the NiAsS(010) surface in Pca21, No. 29 (11.2 Å film) was studied in DFT (r2SCAN), where its surface energy equals 0.70 J/m2.
Within hybrid DFT (HSE06), the (101) surface of Zr5Ti4Ir4 in I4/m (7.9 Å film) (remark: doubtful: it includes the strain energy of another functional's geometry) is found to have a surface energy of 1.96 J/m2.
the WCo2Al(110) surface in P4/mmm, No. 123 (5.7 Å film) was studied in DFT (LDA) (remark: doubtful: it includes the strain energy of another functional's geometry), where its surface energy equals 3.16 J/m2.
the K2CaSn2S4(010) surface in C2/m, No. 12 (8.1 Å film) was studied in DFT (r2SCAN), where its surface energy equals 0.39 J/m2.
Within PET-MAD-S 1.6 (machine-learned potential), the BeAg2SnTe4(100) surface in I-42m, No. 121 (6.1 Å film) is found to have a surface energy of 0.49 J/m2.
the ReCr2O6(100) surface in P42/mnm, No. 136 (6.7 Å film) was studied in r2SCAN+rVV10 (remark: doubtful: it includes the strain energy of another functional's geometry), where its surface energy equals 1.96 J/m2.
the LiAuS2(100) surface in C2/m, No. 12 (13.4 Å film) was studied in DFT (LDA) (remark: doubtful: it includes the strain energy of another functional's geometry), where its surface energy equals 0.32 J/m2.
Within r2SCAN+rVV10, the (100) surface of HfCoSi in I4/mmm (3.7 Å film) is found to have a surface energy of 2.81 J/m2.
the Nb5Pt4Cu(110) surface in P4/mmm, No. 123 (7.9 Å film) was studied in DFT (r2SCAN), where its surface energy equals 2.44 J/m2.
The (001) surface of Pt2GaSi in P21/m (12.5 Å film) was studied in DFT (r2SCAN), where its surface energy equals 1.41 J/m2.
the Ba2MgBi2(100) surface in Cmc21, No. 36 (5.0 Å film) was studied in r2SCAN+D4+SOC (remark: doubtful: it includes the strain energy of another functional's geometry), where its surface energy equals 0.59 J/m2.
Within DFT (PBEsol), the (101) surface of FeSn4 in P4/mcc (8.5 Å film) is found to have a surface energy of 0.78 J/m2.
the La5YAg4(110) surface in P4/mmm, No. 123 (10.6 Å film) was studied in optB88-vdW (remark: doubtful: it includes the strain energy of another functional's geometry), where its surface energy equals 0.91 J/m2.
the Zr2N(001) surface in I41/amd, No. 141 (11.9 Å film) was studied in r2SCAN+rVV10, where its surface energy equals 2.04 J/m2.
the Ni3CuSn3(010) surface in Cm, No. 8 (6.1 Å film) was studied in r2SCAN+rVV10, where its surface energy equals 1.32 J/m2.
the MgRuGa(110) surface in I4mm, No. 107 (13.5 Å film) was studied in MS1 (remark: doubtful: it includes the strain energy of another functional's geometry), where its surface energy equals 1.62 J/m2.